Simulation summary

Crystal, Symmetry, Case, Theory, Remark, Principal ⁷³Ge hyperfine value (smallest in size) [MHz], Principal ⁷³Ge hyperfine value (middle in size) [MHz], Principal ⁷³Ge hyperfine value (largest in size) [MHz]
rutile GeO2, -, "pair made of a F-on-O substitution and a Ge-site vacancy, charge -2, spin 1/2, about Cs symmetry, nucleus: Ge with 6 O at 1.77 to 1.95 Å, 3.36 Å from the atom with the most spin, mean of 2 alike", hybrid DFT (HSE06), the isotropic part lacks core polarization, 0.81, 1.02, 1.07
diamond-cubic Ge, "Fd-3m, No. 227", "Ge interstitial, at the measured lattice, charge +1, spin 1/2, about Cs symmetry, nucleus: Ge with 5 Ge at 2.41 to 2.82 Å, 5.13 Å from the atom with the most spin", hybrid DFT (HSE06), this charge is never the stable one; the isotropic part lacks core polarization, -15.7, -16.3, -21.4
zincblende SiGe, "F-43m, No. 216", "pair made of a B-on-Ge substitution and H at an interstitial site, an ordered alloy, charge -1, spin 1/2, about C3v symmetry, nucleus: Ge with 4 Si at 2.40 to 2.41 Å, 5.87 Å from the atom with the most spin, mean of 3 alike", hybrid DFT (HSE06), this charge is never the stable one; probably depends on the cell's size; the isotropic part lacks core polarization, -21.1, -21.3, -22.7